Simulation summary

GGA-PBEsol run on BaMgSn₂Te₄ in #10 finished: incompressibility = 41 GPa
GGA-PBEsol run on Rh₂PdSn in #139 finished: incompressibility = 213 GPa
HSE06+D3(BJ) run on Hf₂TiS₄Se₂ in #8 finished: mean atomic volume = 21 A^3/atom
r²SCAN run on TiNbMoAl in #99 finished: bulk resistivity × MFP, basal plane = 25.69 10⁻¹⁶ Ω m², bulk resistivity × MFP, c direction = 25.70 10⁻¹⁶ Ω m²
r²SCAN run on NaFeO6I in P312 finished: minimum optical phonon frequency ω_min at the Γ point (imaginary modes negative) = 155.1 cm^-1
HISS run on SrEuIr₄Ge₄ in #65 finished: DOS near E_F (about ±0.2 eV) = 0.203 states/eV per atom, spin polarization around the Fermi energy = 4.40 %, maximum spin magnetic moment on a single atom = 6.963 Bohr magnetons
GGA-PBEsol run on ordered In₀.₇₅Ga₀.₂₅P₀.₇₅As₀.₂₅ in #38, +1% biaxial strain parallel to (001) finished: strain energy per atom = 1.411 meV/atom, mean in-plane normal stress in the tension-positive convention = 0.907 GPa
GGA-PBEsol run on ordered Zn₀.₂₅Cd₀.₇₅Te₀.₇₅S₀.₂₅ in #8 finished: minimum optical phonon frequency ω_min at the Γ point (imaginary modes negative) = 40.44 cm^-1
PET-MAD-S 1.6 (machine-learned potential) run on Li₂ZnCl₂Br₂ in #65 finished: minimum optical phonon frequency ω_min at the Γ point (imaginary modes negative) = 67.75 cm^-1
CAM-B3LYP run on Sr₃Ag₂Mg₂P₄ in #164, +1% biaxial strain parallel to (10-10) finished: calculated E_gap = 3.3 eV
r²SCAN run on NaPbIrH₆ in #216 finished: electron effective mass = 0.49 mₑ
HSE run on CdZn2Se3 in P3m1, at 4.5 GPa finished: calculated E_gap = 2.0 eV
SevenNet-0 (machine-learned potential) run on TaMoRuPt in #40 finished: minimum optical phonon frequency ω_min at the Γ point (imaginary modes negative) = 54.89 cm^-1
N12 run on KZn₂BSe₃Cl₂ in #155 finished: minimum optical phonon frequency ω_min at the Γ point (imaginary modes negative) = -44.82 cm^-1, mean electronic dielectric constant ε_∞ = 4.059, mean long-wavelength refractive index = 2.015, Δn (n_e − n_o) = -0.422
PET-MAD-S 1.6 (machine-learned potential) run on HfZrCN in #187 finished: mean atomic volume = 12 A^3/atom
GGA-PBEsol run on MgZrNi₂ in #38 finished: calculated E_gap = 0.0 eV